[B3PW91] orthorhombic PbMg₂Se₂Te in Immm, orthorhombic, ε_[001] = +0.75%, uniaxial: calculated energy gap = 1.47 eV
[EV93] orthorhombic B₁₀N₈AsP in C222, orthorhombic: calculated energy gap = 0.40 eV
[B3LYP] Pb5SnS3Te3 in P3m1, -2.4% uniaxial strain along [0001]: calculated energy gap = 1.09 eV
[r2SCAN+SOC] TaMoSi in P-62m: calculated energy gap = 0.00 eV
[PBEsol] tetragonal Rb₂CoF₄ in I4/mmm, tetragonal, antiferromagnetic order between adjacent (110) planes: calculated energy gap = 0.00 eV
[r2SCAN] monoclinic CoRu₅Sn₆ in C2/m, monoclinic, biaxially strained by -1.2% in the (001) plane: calculated energy gap = 0.00 eV
[r2SCAN] monoclinic ZrTa₃C₄ in C2/m, monoclinic, ε_[100] = -1.6%, uniaxial: calculated energy gap = 0.00 eV
[BEEF-vdW] orthorhombic Rh₃Co₁₃ in Cmm2, orthorhombic: calculated energy gap = 0.00 eV
[DD-r2SCANH] C7H8S in P21, at 6 GPa: calculated energy gap = 5.53 eV
[HSE06] TiRh7 in Fm-3m: calculated energy gap = 0.00 eV
[LDA] tetragonal WPt₄ in I4/m, tetragonal: calculated energy gap = 0.00 eV
[LDA] Au5Al2 in C2/c, on the lattice of Cd5Al2: calculated energy gap = 0.00 eV; vs experiment: unstrained Au5Al2 (orthorhombic): band gap = 0 eV (metallic, no gap)